DFT results

- SrAu2 (Fd-3m), on the lattice of SrPd2: r²SCAN (remark: doubtful: two programs disagree under PBEsol) ρ(300 K) 27.5 uOhm cm
- rock-salt ZnO (Fm3̄m, #225), under uniaxial strain of -1.5% in the [111] direction: PBEsol+D4 static ε_r 24.3; vs measured: unstrained ZnO (P63mc): static permittivity = 8.84
- tetragonal ZnPbBi₂ (I4̄2d, #122): r²SCAN ΔH_f 0.09 eV atom⁻¹
- PtTeBr2 (P21/m): rVV10 electron effective mass 0.41 m0
- Ba2SeH2 (P-3m1), at 8 GPa: GGA-PBEsol static ε_r 9.5
- Cs2KAlCl6 (Fm-3m): GGA-PBEsol volume per atom 29.4 Å^3/atom
- monoclinic GaAlNSb (Cc, #9): HSE calculated direct band gap 1.560 eV
- Al4GaN4As (Imm2): GGA-PBEsol bulk modulus 156 GPa
- tetragonal MoIr₂Al (P4/mmm, #123): AM05 electronic density of states near the Fermi level (within about 0.2 eV) 0.295 states/eV per atom, average band velocity magnitude at E_F 6.965 10⁵ m/s
- rhombohedral ScZn₂SbO₆ (R3, #146), +3.6% uniaxial deformation along [0001], cell otherwise fixed: GGA-PBEsol (remark: without LO-TO splitting) highest optical phonon frequency at Γ 665 cm^-1
- tetragonal TaCo₂Ni (P4/mmm, #123), at the lattice parameters of TaRh₂Ni: GGA-PBEsol lowest zone-center optical phonon frequency (negative if imaginary) 109.6 cm^-1
- Mg2Zn2Se3Te (R3m): HSE electron effective mass 0.17 m0